AsSeBr (space group P6_3mc) was studied in PET-OMat-S+D3(BJ) (machine-learned potential), where its Voigt–Reuss–Hill shear modulus equals 13.18 GPa, its Young's modulus (Voigt–Reuss–Hill average) equals 33.10 GPa, its C11 equals 66.76 GPa, its C12 equals 22.60 GPa, its C13 equals 8.23 GPa and its C33 equals 23.51 GPa.

Within PBEsol, AlLaSn intermetallic (space group P6_3/mmc) is found to have a Voigt–Reuss–Hill shear modulus of 41.12 GPa, a Young's modulus (Voigt–Reuss–Hill average) of 102.2 GPa, a C11 of 128.4 GPa, a C12 of 55.97 GPa, a C13 of 42.28 GPa and a C33 of 80.40 GPa.

Within EAM (force field), Ta3Mo2 (space group R-3m) is found to have a Voigt–Reuss–Hill shear modulus of 87.35 GPa, a Young's modulus (Voigt–Reuss–Hill average) of 230.7 GPa, a C11 of 339.0 GPa, a C12 of 160.1 GPa, a C13 of 145.9 GPa and a C33 of 348.8 GPa.

Within PBEsol, SrGa2Se2Te2 (space group Cccm) is found to have a Voigt–Reuss–Hill shear modulus of 17.72 GPa, a Young's modulus (Voigt–Reuss–Hill average) of 44.42 GPa, a polycrystalline Poisson's ratio ν (Hill average) of 0.253, a longitudinal wave speed c_L in a polycrystal of 3.216 km/s and an isotropic aggregate V_S of 1.849 km/s.

LiTiRhSi (space group F-43m) was studied in PET-OMAD-S+D3(BJ) (machine-learned potential), where its Voigt–Reuss–Hill shear modulus equals 80.85 GPa, its Young's modulus (Voigt–Reuss–Hill average) equals 209.1 GPa, its C11 equals 224.0 GPa, its C12 equals 140.4 GPa, its C44 equals 125.5 GPa and its polycrystalline Poisson's ratio ν (Hill average) equals 0.293.

Y10CuAu (space group I4/mmm) was studied in PET-OMat-S (machine-learned potential), where its Voigt–Reuss–Hill shear modulus equals 19.78 GPa, its Young's modulus (Voigt–Reuss–Hill average) equals 51.15 GPa, its C11 equals 63.31 GPa, its C12 equals 30.28 GPa, its C13 equals 33.40 GPa and its C33 equals 51.08 GPa.

IrPt3Sn8 intermetallic (space group Pm-3m) was studied in MACE-MPA-0 (machine-learned potential), where its Voigt–Reuss–Hill shear modulus equals 27.06 GPa, its Young's modulus (Voigt–Reuss–Hill average) equals 73.46 GPa, its highest Gamma-point phonon wavenumber of the calculated cell equals 154.2 1/cm, its mixing energy relative to PtSn2 and IrSn2 in the Fm-3m structure equals -9.958 meV/atom, its polycrystalline Poisson's ratio ν (Hill average) equals 0.357 and its longitudinal wave speed c_L in a polycrystal equals 3.425 km/s.

Sc2RuZn2 intermetallic (space group I4/mmm) was studied in PET-OMat-S (machine-learned potential), where its Voigt–Reuss–Hill shear modulus equals 40.33 GPa, its Young's modulus (Voigt–Reuss–Hill average) equals 106.2 GPa, its C11 equals 164.7 GPa, its C12 equals 60.82 GPa, its C13 equals 82.76 GPa and its C33 equals 102.6 GPa.

TiNb2Sn intermetallic (space group Ama2) was studied in SevenNet-0 (machine-learned potential), where its Voigt–Reuss–Hill shear modulus equals 44.35 GPa, its Young's modulus (Voigt–Reuss–Hill average) equals 121.3 GPa, its polycrystalline Poisson's ratio ν (Hill average) equals 0.367, its longitudinal wave speed c_L in a polycrystal equals 5.189 km/s, its isotropic aggregate V_S equals 2.377 km/s and its elastic-constant Debye temperature T_D equals 300.8 K.

Au2Cu3 (space group R-3m) was studied in MACE-MPA-0 (machine-learned potential), where its Voigt–Reuss–Hill shear modulus equals 37.22 GPa, its Young's modulus (Voigt–Reuss–Hill average) equals 100.9 GPa, its C11 equals 168.3 GPa, its C12 equals 86.64 GPa, its C13 equals 83.93 GPa and its C33 equals 208.6 GPa.

Within PET-OMAD-S+D3(BJ) (machine-learned potential), Ga2Al4Sb3As3 (space group Pmm2) is found to have a Voigt–Reuss–Hill shear modulus of 31.04 GPa, a Young's modulus (Voigt–Reuss–Hill average) of 79.72 GPa, a polycrystalline Poisson's ratio ν (Hill average) of 0.284, an empirical Vickers hardness estimate of 4.687 GPa, a longitudinal wave speed c_L in a polycrystal of 4.714 km/s and an isotropic aggregate V_S of 2.588 km/s.

Sc4IrZn3 intermetallic (space group P4/mmm) was studied in PET-OMat-S (machine-learned potential), where its Voigt–Reuss–Hill shear modulus equals 42.64 GPa, its Young's modulus (Voigt–Reuss–Hill average) equals 110.2 GPa, its C11 equals 159.8 GPa, its C12 equals 36.78 GPa, its C13 equals 71.15 GPa and its C33 equals 118.8 GPa.